Computed values

We ran DFT (PBEsol) on the (1 0 1) surface of Ta2Ru3Al (P4/mmm) (8.8 Å film) and found that its density of states within about 0.2 eV of the Fermi energy is 0.706 states/eV per atom. We ran r2SCAN+D4 on a P_O center (4-fold site) in K2Al2O3F2 (C2/m) (1 in 12) (remark: doubtful: it includes the strain energy of another functional's geometry) and found that its ΔE_sub is 6.8 eV. We ran r2SCAN+rVV10 on a neutral Mg_Au center (site 3 of 5) in MgMnAu14 (P4/mmm) (32-atom cell) and found that its density of states within about 0.4 eV of the Fermi energy is 0.291 states/eV per atom, its degree of spin polarisation around EF is -7.47 %, its total spin magnetic moment of the cell is 9.249 μ_B and its maximum local spin moment is 4.470 μ_B. We ran DFT (r2SCAN) on Ge substituting for Al in Cr4AlB6 (Cmmm) (1 in 4) and found that its unit-cell edge length a is 2.936 angstrom, its b is 21.19 angstrom, its lattice parameter c is 2.913 angstrom, its ⟨d⟩ from the doped site to its 2 NNs is 2.249 angstrom and its ΔV_atom/V_atom is -0.198 %.